Computed values

r²SCAN ΔSCF on HSE06 geometries predicts that the mean line of the regular Ge atoms inside the amorphous GeO2 in a stack of Ge(001) with an overlayer of GeO2 (remark: one small model of the interface; includes this model's interface dipole) has a difference of the Ge 2p binding energy from that of gaseous GeH4 (the solid's counted from the valence band maximum of Ge, and the gas's from the vacuum level) of -5.12 eV.